Computed values

ZrInMgN3 (P63mc) / r2SCAN / total magnetic moment per atom: 0.00 μB/atom
AlCdSrF7 (Pbca) / r2SCAN+rVV10 / total magnetic moment per atom: 0.00 μB/atom
TaInS4 (P2/c) / HSE06+D3 / total magnetic moment per atom: 0.00 μB/atom
Ir3La5Ba (P3m1) / r2SCAN (remark: the magnetic order is undecided) / total magnetic moment per atom: 0.02 μB/atom
GeTeSe (P21/m) / vdW-DF-cx / total magnetic moment per atom: 0.00 μB/atom
Sn3In2Si2 (P1) / r2SCAN (remark: the magnetic order is undecided) / total magnetic moment per atom: 0.01 μB/atom
W2Ag3O8 (C2/m) / HSE06 (remark: the magnetic order is undecided) / total magnetic moment per atom: 0.08 μB/atom
GeN (C2/m) / r2SCAN / total magnetic moment per atom: 0.00 μB/atom